Computed values

Within RPBE//PBE0-D3(BJ), the gas-phase reaction ZnF2 → ZnF + F is found to have a heat of reaction, ΔH, at 298 K of 478.0 kJ mol⁻¹.